Computed values

At the DFT (PBEsol) level, NaCl-type tin monoarsenide (at 1 GPa) (remark: without LO-TO splitting) shows an ω_max(Γ) of 101 cm^-1.